crystal & space group & case & method & remark & result \\
\hline
TcCl3 & R-3m & Fe on the Tc site, substituted fraction x = 1/6 & rVV10 & - & substitutional energy 1.21 eV \\
Ta4AlSi & P4/mcc & neutral Si vacancy, 24-atom cell, from the pure elements & MACE-MPA-0 (machine-learned potential) & - & E_form 3.42 eV \\
PdBa4P2 & I-42d & Cu on the Pd site, substituted fraction x = 1/4 & PBEsol & doubtful & substitutional energy 1.17 eV \\
Ti3ZrNi4 & I4/mmm & - & r²SCAN & - & DOS near EF (about ±0.4 eV) 1.050 states/eV per atom; degree of spin polarisation around EF 4.91 %; maximum local spin moment 0.822 μ_B \\